crystal, space group, theory, mean density of states in a window of roughly ±0.2 eV centred on EF [states/eV per atom], avg. Fermi velocity vF [10⁵ m/s]
Rh2AgGe, "Fm-3m, No. 225", hybrid DFT (HSE06), 0.303, 6.561